* VPd6Sb in P4/mmm, neutral Sb-on-V antisite, 32-atom cell: PBEsol mean density of states in a window of roughly ±0.4 eV centred on E_F 0.740 states/eV per atom, spin polarization around the Fermi energy 37.82 %, total spin magnetic moment of the cell 4.793 μB, max. atomic spin moment m_s 1.491 μB
* Ag9Al2Sn in P4/mmm, Fe substituting for Al, 1 in 4: PBEsol mean density of states in a window of roughly ±0.4 eV centred on E_F 0.403 states/eV per atom, spin polarization around the Fermi energy -27.20 %, total spin magnetic moment of the cell 3.151 μB, max. atomic spin moment m_s 3.048 μB
* tetragonal Nb4O5 in P4_2/nmc, no. 137, Bi substitutional on Nb (Bi_Nb), 1 in 16: r2SCAN mean density of states in a window of roughly ±0.4 eV centred on E_F 0.307 states/eV per atom
* monoclinic PdHF6 in C2/m, no. 12, neutral Pd self-interstitial (Pd_i), 32-atom cell: optB88-vdW mean density of states in a window of roughly ±0.4 eV centred on E_F 0.410 states/eV per atom
* tetragonal Zn5AuPd4 in P4/mmm, no. 123, neutral vacant Zn site (Va_Zn) (site 2 of 3), 40-atom cell: r2SCAN mean density of states in a window of roughly ±0.4 eV centred on E_F 0.247 states/eV per atom
* rhombohedral ZrHf2Sc2 in R-3m, no. 166, neutral Hf self-interstitial (Hf_i), 35-atom cell: r2SCAN (remark: doubtful: a label or description may not fit the structure that was computed) mean density of states in a window of roughly ±0.4 eV centred on E_F 1.297 states/eV per atom
* tetragonal AlInZrHf in P4mm, no. 99, neutral In antisite on the Al site (In_Al), 32-atom cell: PBEsol mean density of states in a window of roughly ±0.4 eV centred on E_F 0.660 states/eV per atom
* Ag2Au2GeSb3 in P4/mmm: PBEsol mean density of states in a window of roughly ±0.4 eV centred on E_F 0.472 states/eV per atom
* PtPd2Ni5 in Pmm2, neutral Ni vacancy (site 5 of 5), 32-atom cell: EV93 mean density of states in a window of roughly ±0.4 eV centred on E_F 1.360 states/eV per atom, spin polarization around the Fermi energy -63.49 %, total spin magnetic moment of the cell 18.41 μB, max. atomic spin moment m_s 0.852 μB
* L12 Co3V, Ir substitutional on Co (Ir_Co), 1 in 24: HSE06 mean density of states in a window of roughly ±0.4 eV centred on E_F 0.349 states/eV per atom
* rhombohedral Y8SiTe3Se3 in R-3m, no. 166, neutral Te antisite on the Se site (Te_Se), 30-atom cell: r2SCAN mean density of states in a window of roughly ±0.4 eV centred on E_F 0.434 states/eV per atom
* hexagonal Ga4Mg6Ba in P-6m2, no. 187, neutral vacant Ga site (Va_Ga) (9-fold site), 33-atom cell: r²SCAN+SOC mean density of states in a window of roughly ±0.4 eV centred on E_F 0.336 states/eV per atom
* rhombohedral TaSiC2 in R3m, no. 160, neutral vacant C site (Va_C) (site 6 of 8), 48-atom cell: r²SCAN+SOC mean density of states in a window of roughly ±0.4 eV centred on E_F 0.254 states/eV per atom
* tetragonal Al2ZnNi2 in P4/mbm, no. 127, neutral Ni antisite on the Zn site (Ni_Zn), 30-atom cell: r2SCAN mean density of states in a window of roughly ±0.4 eV centred on E_F 0.312 states/eV per atom
* tetragonal NbZr4C4 in I4/m, no. 87, Hf substitutional on Zr (Hf_Zr), 1 in 16: PBEsol mean density of states in a window of roughly ±0.4 eV centred on E_F 0.410 states/eV per atom
* trigonal Zr3Hf3C2N4 in P3m1, no. 156: rMS-RPBEl mean density of states in a window of roughly ±0.4 eV centred on E_F 0.259 states/eV per atom